| formula | case | functional | remark | result |
|---|---|---|---|---|
| the gas-phase reaction Ir(acac)(cod) → Ir(acac) + cod | acac: acetylacetonato, cod: 1,5-cyclooctadiene | ωB97M-V//PBE0-D3(BJ) | not checked against measurements | reaction enthalpy for bond cleavage at 298 K 478.2 kJ/mol; reaction Gibbs free energy at 298 K and 1 bar 414 kJ/mol; reaction Gibbs free energy at 500 K and 1 bar 370 kJ/mol; reaction Gibbs free energy at 700 K and 1 bar 326 kJ/mol |
| the gas-phase reaction ScPh3 → ScPh2 + Ph | - | r2SCAN-D4//PBE0-D3(BJ) | not checked against measurements | reaction enthalpy for bond cleavage at 298 K 325.8 kJ/mol |